Q: What does DFT-r2SCAN give for Li3BrICl [Cc] ((100) biaxial strain, ε_∥ = +1.5%, ε_⊥ = 0)?
A: The lowest zone-center optical phonon frequency (negative if imaginary) is 38.81 cm-1, the average ε_∞ is 2.719 and the static refractive index n(0) averaged over directions is 1.649.

Task: estimate the GW (G0W0 from HSE06) result for CuCdGaSe3 [Cm].
Answer: calculated electronic band gap 0.78 eV

Task: estimate the DFT-r2SCAN result for BeZn4SeTe4 [Imm2].
Answer: mass per unit volume 5.457 g/cc, mean NN distance 2.546 Å, lattice parameter a 4.200 Å, lattice parameter b 4.200 Å, lattice parameter c 29.66 Å and avg. NN distance at the Be site (4 neighbors) 2.493 Å

Task: estimate the DFT-HSE06 result for Al3GaC2O2 [Fmm2] (uniaxial strain ε = +1.6% along [010]).
Answer: mean atomic volume 11.4 Å3/atom

Task: estimate the DFT-PBEsol result for W2CuPt [P4/mmm] (remark: without LO-TO splitting).
Answer: maximum zone-center phonon frequency (no LO-TO splitting) 204 cm-1

Task: estimate the DFT-PBEsol result for CuAg3In [Cm].
Answer: K_0 113 GPa

Task: estimate the optB86b-vdW result for Sn2TaS3Te3 [P3m1].
Answer: density of states within about 0.2 eV of the Fermi energy 0.535 states/eV per atom

When Si0.8Ge0.2 (alloy, amorphous) is measured, the optical gap is 1.62 eV (film, hydrogenated (a-Si1-xGex:H), glow discharge).
Task: estimate the PBE0 result for GeSi4 [C2/m].
Answer: calculated electronic band gap 1.73 eV

Q: What does DD-RSH-CAM give for Ag2PdF3Br [Amm2]?
A: The calculated electronic band gap is 3.53 eV.

Task: estimate the ωB97X result for Ga2AlPAs2 [P3m1].
Answer: calculated E_g (direct) 6.394 eV

Q: What does r2SCAN+rVV10 give for SrCaGe2Se4 [P2/m] (ε_biax = -1.2% in the (001) plane)?
A: The mean atomic volume is 25.0 Å3/atom.

Measurements on TeO2 (P41212) find a formation enthalpy of -77.1 kcal/mol (298 K).
Q: What does DFT-HSE06 give for TeO2 [C2] (remark: doubtful: it includes the strain energy of another functional's geometry)?
A: The ΔE_f is -0.87 eV per atom.

Task: estimate the PET-OMat-S (machine-learned potential) result for AgCuAl [Cc].
Answer: arithmetic mean of the Voigt and Reuss shear moduli 36.18 GPa, modulus of elasticity (Hill average) 97.84 GPa, ν_H 0.352, longitudinal acoustic velocity (polycrystalline average) 4.617 km s⁻¹, isotropic aggregate V_S 2.206 km s⁻¹ and Debye temperature Θ_D from the average sound velocity 301.0 K

Q: What does optB86b-vdW give for ScRhCoCd [Imm2]?
A: The density of states within about 0.4 eV of the Fermi energy is 1.074 states/eV per atom and the maximum local spin moment is 0.000 Bohr magnetons.

Q: What does DFT-HSE06 give for TiIrRhIn [I-4m2] (ε_biax = +1% in the (001) plane)?
A: The mean atomic volume is 15.6 Å3/atom.

Task: estimate the rVV10 result for MnTe2 [P-3m1] (constrained to the VTe2 lattice).
Answer: lowest zone-center optical phonon frequency (negative if imaginary) 94.70 cm-1